DFT results

Crystal  Space group  System  Theory  Remark  Result  experiment
Cu4P3S4  P-1  -  B1WC  -  theoretical Eg (direct) 2.229 eV  -
MgZn5Se2Te4  P3m1  -  MVS  -  theoretical Eg (direct) 2.070 eV  -
La2SiBr2  R-3m  -  r2SCAN+rVV10  -  theoretical Eg (direct) 0.585 eV  -
Au3Bi3Te5Se  Cm  at the lattice parameters of In3Bi3Te5Se  PBEsol  doubtful: the gap is so narrow that the bands may be crossed or inverted  theoretical Eg (direct) 0.439 eV  -
HgTa2O6  P42/mnm  -  PBEsol  -  theoretical Eg (direct) 2.272 eV  -
C26H16O2  P21/c  +3% biaxial strain in the (010) plane, other dimensions held  LDA  -  theoretical Eg (direct) 1.934 eV  -
C6H8O4  P1  biaxially strained by +3.6% in the (010) plane  rVV10  -  theoretical Eg (direct) 3.418 eV  -
C6H6In2F2S4  P-1  under 1 GPa  r2SCAN+D3(BJ)  -  theoretical Eg (direct) 3.364 eV  -
TeAsI  P2_1/m  -  HSE06+D3  -  theoretical Eg (direct) 1.343 eV; hole conductivity effective mass (directional harmonic mean) 0.810 m0  -
B6As5Sb  Pm  -  sX-LDA  -  theoretical Eg (direct) 1.345 eV; hole conductivity effective mass (directional harmonic mean) 0.247 m0  -
Be3Hg5S7Se  P3m1  -  HSE06  -  theoretical Eg (direct) 0.196 eV  -
delafossite LaCuO2  R-3m  -1.6% biaxial strain in the (10-10) plane  PBEsol+D3(BJ)-ATM  -  theoretical Eg (direct) 2.219 eV  -
SiSe2 (silicon(IV) selenide)  Ibam  -0.75% strain applied along the [100] axis  PBEsol+D3(BJ)  -  theoretical Eg (direct) 2.179 eV  -
CI3F3Si  C2/m  -  SCAN+rVV10  -  theoretical Eg (direct) 3.431 eV  -
CdGeGa2O5  P3m1  -  HSE06  -  theoretical Eg (direct) 2.417 eV  -
BeTe (beryllium telluride)  F-43m  uniaxial ε_[110] = +2.4%, ε⊥ = 0  r²SCAN  -  theoretical Eg (direct) 3.861 eV  unstrained BeTe (F-43m): smallest direct gap 4.1 eV (298 K)
C8H10N2O6  P1  -  LDA  -  theoretical Eg (direct) 2.622 eV  -
CS2  P42/mnm  at 1 GPa  HSE03  -  theoretical Eg (direct) 3.482 eV  -
TiSn3S4Se4  Pm  +1.5% strain applied along the [010] axis  r2SCAN+rVV10  doubtful: the gap is so narrow that the bands may be crossed or inverted  theoretical Eg (direct) 0.518 eV  -
cubic Hf3N4  I-43d  +3% biaxial strain in the (110) plane, other dimensions held  DD-r2SCANH+SOC  -  theoretical Eg (direct) 1.953 eV  unstrained Hf3N4 (cubic Th3P4 type, I-43d): band gap 1.8 eV (nearly direct; spectroscopy combined with theory, soft X-ray spectroscopy)
Sc2GeO4  Fd-3m  under 8 GPa  BEEF-vdW  -  theoretical Eg (direct) 2.574 eV  -
BaGeO3  R-3m  on the lattice of BaSiO3  HSE06  -  theoretical Eg (direct) 5.002 eV; isotropic shear modulus μ (Hill approximation) 100.2 GPa; isotropic Young's modulus in the Voigt–Reuss–Hill (VRH) scheme 257.6 GPa; elastic stiffness constant C11 326.6 GPa; elastic stiffness constant C12 125.1 GPa; elastic stiffness constant C13 113.7 GPa  -
MgNa2SnSe4  I-4  at the lattice parameters of MgAg2SnSe4  r2SCAN+SOC  -  theoretical Eg (direct) 2.441 eV  -
PdPbF6  R-3m  -  LDA (VWN)  -  theoretical Eg (direct) 1.613 eV  -